Computed values

Crystal & Space group & Case & Theory & Remark & VBM depth below vacuum [eV] \\
\hline
ordered Cd$_{0.2}$Hg$_{0.8}$Te & Imm2, No. 44 & (100)-oriented surface, film 9.2 angstroms in thickness & r2SCAN & doubtful: the cells may differ in a second way, such as a distortion that only some of them made, so their differences needn't come from the stated change & 5.20 \\
BaAsF & Cmcm, No. 63 & (001)-oriented surface, film 6.5 angstroms in thickness & HSE06 & doubtful: this k-mesh is coarse for a metal & 3.36 \\
WMo$_{2}$Se$_{4}$Te$_{2}$ & - & 2D sheet & HSE06 & doubtful & 5.80 \\
CsFeGaF$_{6}$ & P312, No. 149 & (11$\bar{2}$0)-oriented surface, film 5.4 angstroms in thickness & LDA & - & 3.18 \\
MgZrO$_{3}$ & R$\bar{3}$, No. 148 & (0001)-oriented surface, film 9.4 angstroms in thickness & PBEsol & - & 5.68 \\
K$_{2}$TlVSe$_{4}$ & I$\bar{4}$2m, No. 121 & (001)-oriented surface, film 19.1 angstroms in thickness & BEEF-vdW & - & 5.56 \\
SiAsS & - & 2D sheet & HSE12s & - & 6.10 \\
In$_{2}$AlAs$_{3}$ & Imm2, No. 44 & (010)-oriented surface, film 18.9 angstroms in thickness & LAK & - & 5.25 \\